PbTiO3 crystallized in a perovskite lattice, film orientation (001), biaxial strain 0%, space group Amm2 (No. 38), pseudocubic frame with a ≤ b / PBEsol on r2SCAN+rVV10 geometries (remark: not checked against measurements) / site-averaged aa component of the Pb Born effective charge tensor: 3.73 e / average Born dynamical charge of Pb along b: 3.73 e / site-averaged BEC of Pb along c: 3.80 e / site-averaged aa component of the Ti Born effective charge tensor: 5.90 e / average Born dynamical charge of Ti along b: 5.90 e / site-averaged BEC of Ti along c: 6.43 e